At the PBE level, Pt4Sn7Sb6 (space group R3) shows a density of 8.91 g/cm³, an energy above competing phases of -8 meV/atom, a cohesive energy of 3.89 eV/atom and a states at Fermi level of 0.095 per eV per atom.